Computed values

crystal; case; functional; remark; result
reaction in which aqueous peracetic acid oxidizes the silicon–hydrogen bond of the Si(SiH3)(SnH3)(OH)-H cluster model for SiGeSn; explicit solvation by 3 further H2O, 1 mol/L etchant, a pathway other than the lowest identified, oxidation proceeding in one step; ωB97M-V/SMD//B3LYP-D4; "this method missed its lab check; probably too high, as this functional overestimates saddles with a long O-O bond"; Gibbs free energy of activation ΔG‡ at 25 °C for the greatest climb from the reactants or any previously reached minimum 129.4 kJ mol⁻¹
aqueous cleavage of the Si-Si bond of SiH3-SiH3 (a cluster model of silicon) by water; model with 3 extra explicit waters, reacting directly in pure water without forming an adduct; ωB97M-V/SMD//B3LYP-D4; this method missed its lab check; "Gibbs free energy of activation ΔG‡ at 25 °C for the greatest climb from the reactants or any previously reached minimum 132.0 kJ mol⁻¹; log10(k_Eyring/s⁻¹) per bond at 25 °C in pure water -10.3"
silicon nitride wet-etch step in which aqueous F⁻ with NH4⁺ breaks the Si-N bond of the model cluster Si(OH)3-NH2; extra explicit H2O: 3, etchant: 1 mol/L, preassociated, mechanism: associative; r2SCAN-D4/SMD//B3LYP-D4; "this method missed its lab check; ωB97M-V's Si-N barriers are far below those from measured etch rates"; "Gibbs free energy of activation ΔG‡ at 25 °C for the greatest climb from the reactants or any previously reached minimum 29.9 kJ mol⁻¹; log10 of the Eyring rate constant per bond (s⁻¹) at 25 °C and 1 M preassociated etchant 7.6"
breaking of the Si-N bond in a cluster model of SiCN, Si(CH3)2(NH2)-NHSiH3, on reaction with OH⁻ in the aqueous phase; 3 additional explicit water molecules, 1 M etchant, associative mechanism; LC-ωPBE-D3(BJ)/SMD//B3LYP-D4; "this method missed its lab check; ωB97M-V's Si-N barriers are far below those from measured etch rates"; "Gibbs free energy of activation ΔG‡ at 25 °C for the greatest climb from the reactants or any previously reached minimum 90.2 kJ mol⁻¹; log₁₀(k_TST/s⁻¹) per bond (25 °C, [etchant] = 1 M) -3.0"
the aqueous cleavage of the Si-Cl bond of Si(SiH3)3-Cl (a cluster model of silicon after a halogen's etch) by acid hydrolysis with H3O⁺; 3 further explicit waters, etchant at 1 mol/L, associative path; ωB97M-V/SMD//B3LYP-D4; "this method missed its lab check; probably too high, as the hydronium must stay beside the bond"; "Gibbs free energy of activation ΔG‡ at 25 °C for the greatest climb from the reactants or any previously reached minimum 78.2 kJ mol⁻¹; log₁₀(k_TST/s⁻¹) per bond (25 °C, [etchant] = 1 M) -0.9; log10 of the bimolecular Eyring rate constant per bond (L mol⁻¹ s⁻¹, 25 °C, dilute limit) -0.9"
the aqueous cleavage of the Sc-O bond of Sc(OH)2(H2O)-OSc(OH)2(H2O) (a cluster model of Sc2O3) by HF with H3O⁺; 3 further explicit waters, etchant at 1 mol/L, its parts already together, an alternative to the lowest path found, a path on which the metal first binds the new group; LC-ωPBE-D3(BJ)/SMD//B3LYP-D4; "this method missed its lab check; the metal has fewer neighbors than in many solids, so may react far more easily than its film; the metal may hold too few waters; ωB97M-V's barriers on metals are below measured ones; forms with a further bridge, which can be much lower, were left out"; Gibbs free energy of activation ΔG‡ at 25 °C for the greatest climb from the reactants or any previously reached minimum 59.2 kJ mol⁻¹
the aqueous cleavage of the Ga-P bond of Ga(OH)2(H2O)-PH2 (a cluster model of GaP) by OH⁻; 4 further explicit waters, etchant at 1 mol/L, an alternative to the lowest path found, hydrolysis; ωB97M-V/C-PCM//B3LYP-D4; "this method missed its lab check; the metal has fewer neighbors than in many solids, so may react far more easily than its film; the metal may hold too few waters; ωB97M-V's barriers on metals are below measured ones"; Gibbs free energy of activation ΔG‡ at 25 °C for the greatest climb from the reactants or any previously reached minimum 112.3 kJ mol⁻¹
Ge–O bond cleavage in GeH2(SiH3)-OH (a cluster model of SiGe) by F⁻ in aqueous solution; 3 additional explicit water molecules, 1 M etchant, associative mechanism; r2SCAN-D4/SMD//B3LYP-D4; "this method missed its lab check; rough, as its top isn't a saddle"; "Gibbs free energy of activation ΔG‡ at 25 °C for the greatest climb from the reactants or any previously reached minimum 78.7 kJ mol⁻¹; log₁₀(k_TST/s⁻¹) per bond (25 °C, [etchant] = 1 M) -1.0"
aqueous-phase reaction of SiH(OH)2–OSiH3 (HSQ cluster model) with HF plus H3O⁺ that breaks the Si–O bond; extra explicit H2O: 3, etchant: 1 mol/L, preassociated, mechanism: associative; r2SCAN-D4/SMD//B3LYP-D4; this method missed its lab check; "Gibbs free energy of activation ΔG‡ at 25 °C for the greatest climb from the reactants or any previously reached minimum 56.3 kJ mol⁻¹; log10 of the Eyring rate constant per bond (s⁻¹) at 25 °C and 1 M preassociated etchant 2.9"
aqueous cleavage of the Ga-O bond of [Ga(H2O)5-OH2]³⁺ by water; solvent exchange reaction in pure water, 3 more waters included explicitly; ωB97M-V/C-PCM//B3LYP-D4; "this method missed its lab check; continuum solvation is poor at so high a charge; ωB97M-V's barriers on metals are below measured ones"; "Gibbs free energy of activation ΔG‡ at 25 °C for the greatest climb from the reactants or any previously reached minimum 67.1 kJ mol⁻¹; log10(k_Eyring/s⁻¹) per bond at 25 °C in pure water 1.0"
hydrolysis of the Si-Si bond in SiH2(OH)-SiH2F (a cluster model of silicon) in aqueous solution; 3 additional explicit water molecules, pure water, associative mechanism; LC-ωPBE-D3(BJ)/SMD//B3LYP-D4; this method missed its lab check; "Gibbs free energy of activation ΔG‡ at 25 °C for the greatest climb from the reactants or any previously reached minimum 116.5 kJ mol⁻¹; log10(k_Eyring/s⁻¹) per bond at 25 °C in pure water -7.6"
the aqueous cleavage of the In-As bond of InCl2(H2O)-AsH2 (a cluster model of InAs) by water; 3 further explicit waters, in pure water, hydrolysis; PBE0-D3(BJ)/SMD//B3LYP-D4; "this method missed its lab check; the metal has fewer neighbors than in many solids, so may react far more easily than its film; the metal may hold too few waters; ωB97M-V's barriers on metals are below measured ones"; "Gibbs free energy of activation ΔG‡ at 25 °C for the greatest climb from the reactants or any previously reached minimum 75.3 kJ mol⁻¹; log10(k_Eyring/s⁻¹) per bond at 25 °C in pure water -0.4"